First-principles data

According to DFT (r2SCAN), BaMgIn [Imm2] has a volume of 33.8 Å³ per atom.
At the DFT (r2SCAN) level, AlFe7 [Fm-3m] shows a volume of 12.2 Å³ per atom.
At the DFT (r2SCAN) level, Zr4CSb2P [P-3m1] shows a volume of 19.6 Å³ per atom.
At the r²SCAN+rVV10 level, Ag5YTe4 [Immm] shows a volume of 27.3 Å³ per atom.
According to DFT (r2SCAN), Pd2Ca5Sb [I4/mcm] has a volume of 27.9 Å³ per atom.
At the DFT (r2SCAN) level, AuAgPd2 [I4/mmm] shows a volume of 16.1 Å³ per atom.
At the DFT (r2SCAN) level, ZnNi3Mg2 [P63/mmc] shows a volume of 13.4 Å³ per atom.
At the DFT (r2SCAN) level, AlGaPt [F-43m] shows a volume of 17.2 Å³ per atom.
According to r²SCAN+rVV10, Ag2NaCsI4 [I222] has a volume of 40.0 Å³ per atom.
At the DFT (r2SCAN) level, Cu3O3F [P-1] shows a volume of 10.4 Å³ per atom.
At the DFT (r2SCAN) level, Zn3Rh2Ca3 [Pnma] shows a volume of 21.2 Å³ per atom.
At the DFT (r2SCAN) level, V3Th2KO12 [C2/c] shows a volume of 14.6 Å³ per atom.